In2AuCoSb2 [No. 166] | PET-OMat-S (machine-learned potential) | VRH shear modulus G: 21.64 GPa | Young's modulus E in the Hill approximation: 59.56 GPa | stiffness matrix element C11: 109.8 GPa | stiffness matrix element C12: 60.81 GPa | stiffness matrix element C13: 66.47 GPa | stiffness matrix element C33: 114.0 GPa
HfTi3Mo2C4N2 [C2] | MACE-MPA-0 (machine-learned potential) | VRH shear modulus G: 155.2 GPa | Young's modulus E in the Hill approximation: 390.6 GPa | highest Γ-point phonon frequency of the simulation cell: 696.2 1/cm | Hill-averaged Poisson ratio: 0.259 | polycrystalline longitudinal sound velocity: 7.815 km s⁻¹ | transverse wave speed cT in a polycrystalline solid: 4.459 km s⁻¹
K2MnF5 [P4/mmm] | PBEsol (remark: not the ground state) | VRH shear modulus G: 9.34 GPa | Young's modulus E in the Hill approximation: 24.83 GPa | stiffness matrix element C11: 41.77 GPa | stiffness matrix element C12: 6.38 GPa | stiffness matrix element C13: 12.68 GPa | stiffness matrix element C44: 4.37 GPa
Zr3Si2Ge [C2/c] | PET-OMAD-S (machine-learned potential) | VRH shear modulus G: 81.55 GPa | Young's modulus E in the Hill approximation: 202.5 GPa | highest Γ-point phonon frequency of the simulation cell: 381.9 1/cm | energy relative to the composition-weighted average of ZrSi and ZrGe in their Cmcm forms: 6.717 meV per atom | Hill-averaged Poisson ratio: 0.241 | polycrystalline longitudinal sound velocity: 6.154 km s⁻¹